We ran r2SCAN on a two-dimensional crystal of gallium(II) selenide (GaSe) (with the lattice vectors of GaS) and found that its E_vac − E_CBM is 3.45 eV. We ran PBEsol+D3(BJ) on a sheet of Bi2S3 (+1% biaxial strain in its plane) and found that its E_vac − E_CBM is 4.47 eV.